Simulation summary

Compound	Space group	System	experiment	Functional	Remark	Result
rocksalt CaSe	#225	-	smallest direct gap 4.9 eV (NaCl type, single crystal, 2 K, direct gap at X point)	GW (G₀W₀@PBE)	-	theoretical smallest direct gap 4.602 eV
ordered Si$_{3.5}$Ge$_{0.5}$C$_3$	#8	4 GPa	-	GFN1-xTB (tight binding)	-	volume 12.7 Å³ per atom
TeMoO$_6$	#123	-	-	PBE	doubtful	density of states within about 0.2 eV of the Fermi level 0.030 states/eV per atom
TiTaRu$_2$	#123	8 GPa	-	PBEsol	-	change in volume -2.932 %
NaCaAsO$_4$	#62	-	-	HSEsol	-	theoretical band gap 5.37 eV
KNa$_2$Cl$_3$	#71	-	-	PBE0	-	theoretical band gap 7.12 eV
Na$_2$PtH$_4$	#139	+3% (100) biaxial strain, out-of-plane dimension fixed	-	PBEsol	-	energy relative to the unstrained cell 3.723 meV/atom; mean in-plane stress, positive in tension 1.650 GPa
Li$_2$CoMn$_3$O$_8$	#160	(0001) plane strained biaxially by +1%	-	PBEsol	-	magnetic moment 0.43 μB per atom
CoPt$_2$NiAl$_4$	#107	-	-	PET-OMat-S (machine-learned potential)	-	formation energy -0.79 eV per atom
Zr$_2$N	#136	-	-	PBEsol	-	density of states within about 0.2 eV of the Fermi level 0.500 states/eV per atom
hcp Au	-	under +3.6% shear between [1-100] and [0001]	unstrained Au (Fm-3m): band gap 0 eV (a metal, no gap)	PBEsol	-	theoretical band gap 0.00 eV
Rb$_2$AgInF$_6$	#225	-	-	PBEsol	without LO-TO splitting	highest zone-center phonon 491 cm⁻¹
ordered PdSi$_{0.25}$Ge$_{0.75}$	#6	cell parameters taken from Ni$_4$SiGe$_3$	-	LDA	-	theoretical band gap 0.00 eV
SiC	#187	-	-	PBE+D2	doubtful: it includes the strain energy of another functional's geometry	energy relative to the P63/mmc structure 665.8 meV/atom
BaTaTe$_3$	#194	-	-	LDA	-	density of states within about 0.2 eV of the Fermi level 0.447 states/eV per atom
Bi$_3$AlO$_6$	#146	-	-	PBEsol0	-	theoretical band gap 3.94 eV